{"formula": "SrMg(110) (Pm-3m) deposited on GeO2(10-11) (P3_121)", "xc": "r2SCAN+rVV10", "interface dipole Δ [eV]": -1.45}
{"formula": "Ag2Mn3O8", "sg": "C2/m", "xc": "HSE06", "largest sphere-integrated Mn moment magnitude [Bohr magnetons]": 2.84, "largest sphere-integrated Ag moment magnitude [Bohr magnetons]": 0.42, "largest sphere-integrated O moment magnitude [Bohr magnetons]": 0.23}
{"formula": "orthorhombic Y3MgAgAu2Ga2", "sg": "Amm2, no. 38", "case": "gold-197 Mössbauer spectra", "xc": "r2SCAN", "Au Mössbauer ΔE_Q [mm/s]": 2.41, "EFG V_zz (Au) [×10²¹ V/m²]": 22.3, "η_Q(Au)": 0.35}
{"formula": "orthorhombic ScSnSe3", "sg": "Cmc2_1, no. 36", "xc": "HSE06 with spin–orbit coupling", "S_undoped(900 K) with DOS scattering [μV/K]": -6}
{"formula": "Ruddlesden-Popper barium orthostannate", "sg": "I4/mmm, no. 139", "case": "p-type conduction", "xc": "HSE06 with spin–orbit coupling", "Seebeck coefficient α for a doping density of 1e+18/cm³ at 300 K [μV/K]": 711, "Seebeck coefficient α for a doping density of 1e+19/cm³ at 300 K [μV/K]": 513, "Seebeck coefficient α for a doping density of 1e+20/cm³ at 300 K [μV/K]": 318, "Seebeck coefficient α for a doping density of 1e+21/cm³ at 300 K [μV/K]": 144}
{"formula": "LaTeCl", "sg": "P4/nmm", "case": "holes", "xc": "HSE06 with spin–orbit coupling", "maximum power factor per unit relaxation time (PF/τ) at 300 K [×10¹⁰ W/(m K² s)]": 6.5, "maximum power factor per unit relaxation time (PF/τ) at 600 K [×10¹⁰ W/(m K² s)]": 17, "maximum power factor per unit relaxation time (PF/τ) at 900 K [×10¹⁰ W/(m K² s)]": 26}
{"formula": "monoclinic Ti2TaO6", "sg": "C2/m, no. 12", "xc": "r2SCAN+U shifted to the HSE06 gap", "real part of the complex refractive index at 589 nm": 2.26}
{"formula": "La2Ir2O7", "sg": "Fd-3m", "xc": "r2SCAN", "EFG V_zz (Ir) [×10²¹ V/m²]": -12.1, "η_Q(Ir)": 0.11}
{"formula": "rhombohedral Rb2CoTe3O12", "sg": "R-3m, no. 166", "xc": "r2SCAN", "average Bader volume of Rb [Å^3]": 26.2, "average Bader volume of Co [Å^3]": 6.7, "average Bader volume of Te [Å^3]": 8.5, "average Bader volume of O [Å^3]": 13.7}
{"formula": "RbCuAuBr6", "sg": "P1", "xc": "r2SCAN+U+rVV10", "EFG V_zz (Au) [×10²¹ V/m²]": -2.59, "η_Q(Au)": 0.74, "Au quadrupolar coupling magnitude [MHz]": 34.3, "highest Au NQR frequency [MHz]": 18.6}
{"formula": "HgIrBr6", "sg": "C2/m", "xc": "r2SCAN+rVV10", "magnitude of the Ir spin magnetic moment with spin-orbit coupling [Bohr magnetons]": 0.04}
{"formula": "α-dibismuth trimolybdenum dodecaoxide", "case": "molybdenum-site manganese, 4e (0.26, 0.13, 0.8)", "xc": "r2SCAN with HSE06 band edges", "trap level E_t − E_v (1+/0) [eV]": 1.27, "trap depth E_c − E_t (1+/0) [eV]": 2.42}
{"formula": "monoclinic Ge(SO3)2", "sg": "P2_1/c, no. 14", "case": "germanium-site antimony, in the growth limit that most favours this defect", "xc": "r2SCAN with HSE06 band edges", "defect formation energy at the valence band maximum (q = +1) [eV]": -0.95}
{"formula": "Nb3Au(110) (Pm-3n) deposited on Pd16S7(110) (I-43m)", "xc": "r2SCAN+rVV10", "remark": "the work of separation and contact potential missed their lab checks", "work function difference (film minus the substrate) [eV]": -0.88}
{"formula": "rhombohedral VNiRh2", "sg": "R-3m, no. 166", "xc": "r2SCAN with spin–orbit coupling", "orbital moment per Ni atom (M ∥ c) [Bohr magnetons]": 0.033, "orbital moment per Rh atom (M ∥ c) [Bohr magnetons]": 0.009, "m_L(Ni) with spins along the a direction [Bohr magnetons]": 0.032, "m_L(Rh) with spins along the a direction [Bohr magnetons]": 0.009}
{"formula": "brannerite-type cadmium metavanadate", "case": "vanadium-site silicon, in the growth limit that most favours this defect", "xc": "r2SCAN with HSE06 band edges", "formation energy for E_F in the middle of the band gap [eV]": 2.13}